Calculated properties

compound, system, theory, remark, shortest Mo···Mo distance across the vacancy site [Å]
Mo vacancy in a stack of amorphous Al2O3 between Mo(110) electrodes with 6.2 more O per nm², "in the electrode, 4.4 Å from interface 1, coordinated by 14 Mo, 8.9×10¹³ cm⁻²", r2SCAN, one site in one model, 2.61